ZrHfO4 (P-1), Zn-for-Hf substitution, ordered phase of the alloy
functional: DFT (r2SCAN)
net atomic charge of Zn from Bader analysis, defect charge state 0: 1.39 e
net atomic charge of Zn from Bader analysis, defect charge state -2: 1.41 e